DFT results

| Formula | Space group | System | measured | Functional | Remark | Result |
|---|---|---|---|---|---|---|
| RbKNaAs | F-43m, cubic | - | - | PBEsol | - | c44 6.24 GPa; polycrystalline longitudinal sound velocity 2.975 km s⁻¹ |
| CaIr2SiGe | I4mm, tetragonal | +2% biaxial strain parallel to (100) | - | MS1 | - | calculated band gap 0.00 eV |
| CdRhPdZn | F-43m, cubic | - | - | SCAN+rVV10 | - | calculated band gap 0.00 eV |
| HfTi3N4 | Pm-3m, cubic | - | - | SOGGA | - | calculated band gap 0.00 eV |
| Mg2TaO3 | P-3m1, trigonal | - | - | vdW-DF-cx+U | - | density of states N(E) averaged over approximately EF ± 0.4 eV 0.136 states/eV per atom |
| La2PdTe | R-3m, rhombohedral | - | - | HSE03 | - | calculated band gap 0.00 eV |
| CuPt4 | I4/m | - | - | EAM (force field) | - | V/N 14.1 Å^3/atom |
| K2BaSrSb2 | P-4m2, tetragonal | - | - | PBEsol | - | harmonic average of the effective mass of holes over crystal directions 1.085 mₑ; arithmetic mean of the Voigt and Reuss shear moduli 10.51 GPa; E_VRH 27.15 GPa; c11 35.36 GPa; c12 16.73 GPa |
| HfPdAl2 | P4/mmm, tetragonal | - | - | r2SCAN | - | mass density 8.530 g/cm3; mean nearest-neighbour distance 2.850 Å; length of lattice vector a 4.061 Å; unit cell dimension c 4.000 Å; average distance from the Al site to its 12 nearest neighbors 2.857 Å |
| AlB3Sb3As | Pm, monoclinic | - | - | SevenNet-l3i5 (machine-learned potential) | - | V/N 19.4 Å^3/atom |
| ferroelectric NaNO2 | - | - | optical gap 3.14 eV (single crystal, 298 K, approximate, optical absorption edge) | DD-PBE0 | - | calculated band gap 7.15 eV |
| SrPtPb3 | I4mm, tetragonal | at 5 GPa | - | BEEF-vdW | - | density of states N(E) averaged over approximately EF ± 0.2 eV 0.361 states/eV per atom |
| In2Te5 | I4/m, tetragonal | - | - | PBEsol | - | lowest optical phonon frequency at Γ (imaginary shown as negative) 39.38 cm^-1 |
| CoNiGa2 | P4/mmm, tetragonal | - | - | r2SCAN | - | calculated band gap 0.00 eV |
| B8 BaO | - | -2.4% uniaxial strain parallel to [1-100] | - | SCAN | - | total energy per atom referenced to zero strain 2.890 meV per atom; longitudinal stress in uniaxial tension (+) or compression (−) -1.764 GPa |
| La3O2S | P-3m1, trigonal | - | - | r2SCAN+rVV10+SOC | - | density of states N(E) averaged over approximately EF ± 0.2 eV 0.397 states/eV per atom |
| HfZn5 | Cmmm | - | - | r2SCAN | without LO-TO splitting | highest phonon wavenumber at q = 0 (without LO–TO splitting) 200 cm^-1 |
| rhombohedral BaTiO3 | R3m | at 8 GPa | BaTiO3 (P4mm) at ambient pressure: smallest direct gap 3.05 eV (298 K, optical absorption) | PBEsol | - | calculated Eg (direct) 1.970 eV |
| delafossite PdCoO2 | - | +2.4% biaxial strain parallel to (0001) | - | PBEsol | - | lowest optical phonon frequency at Γ (imaginary shown as negative) 161.7 cm^-1 |
| Mg2HgZnS4 | P3m1, trigonal | - | - | PBEsol | - | ΔEf -0.95 eV atom⁻¹ |
| Cs4Sr4AsPBi2 | I4mm, tetragonal | - | - | TM | - | V/N 43.9 Å^3/atom |
| In2Ti2O7 | C2/m, monoclinic | -1% biaxial strain parallel to (001) | - | HSE06 | - | calculated Eg (direct) 4.945 eV; total energy per atom referenced to zero strain 1.949 meV per atom; direction-averaged in-plane stress σip (positive for tension) -2.292 GPa |
| BaPtTeO6 | P312, trigonal | - | - | evGW@r2SCAN | - | calculated Eg (direct) 5.108 eV |
| Rb2LuGaCl6 | R-3, rhombohedral | - | - | r2SCAN | doubtful | harmonic average of the effective mass of holes over crystal directions 0.899 mₑ |